| formula | case | functional | energy of formation [eV per atom] |
|---|---|---|---|
| GeS4Sb2 | isolated sheet | rev-vdW-DF2 | -0.3 |